Formula & Symmetry & Theory & Mean atomic volume [Å^3/atom] \\
\hline
BaLu$_{2}$Hf$_{4}$S$_{12}$ & Cmcm & r²SCAN+rVV10 & 25.1 \\
RuIr$_{4}$Pd$_{2}$Hg$_{3}$Ga$_{6}$ & Pmmm & DFT (r2SCAN) & 15.6 \\
SrCu$_{2}$SiSe$_{4}$ & I$\bar{4}$2m & DFT (r2SCAN) & 22.9 \\
Tl$_{2}$Ba$_{3}$O$_{6}$ & I4/mmm & DFT (r2SCAN) & 18.4 \\
Mn$_{8}$Si & Fmm2 & DFT (r2SCAN) & 13.5 \\
K$_{2}$Y$_{2}$Zr$_{3}$Pt$_{4}$Sn$_{3}$Te$_{4}$ & I$\bar{4}$m2 & r²SCAN+rVV10 & 26.7 \\
ZrIrP & Pnma & DFT (r2SCAN) & 15.4 \\
Ba$_{2}$La$_{5}$MgGa$_{12}$ & R$\bar{3}$m & r²SCAN+rVV10 & 26.6 \\
Ag3As2O6 & P63/mcm & DFT (r2SCAN) & 12.6 \\
NiPtAl & P$\bar{6}$2m & DFT (r2SCAN) & 13.0 \\
La$_{4}$N$_{2}$S$_{3}$ & Pnnm & DFT (r2SCAN) & 23.9 \\
ScTiSi & P4/nmm & DFT (r2SCAN) & 18.2 \\